{"compound": "La3Te2S", "space_group": "P-3m1, no. 164", "method": "PBEsol", "bulk modulus [GPa]": 69}
{"compound": "V2BC", "space_group": "Cmcm, no. 63", "method": "PBEsol", "bulk modulus [GPa]": 287}
{"compound": "BiMg2O2(PO4)", "space_group": "Pnma, no. 62", "method": "r2SCAN", "bulk modulus [GPa]": 99}
{"compound": "Y2Pt3Ge5", "space_group": "Cmc21", "method": "r2SCAN", "bulk modulus [GPa]": 123}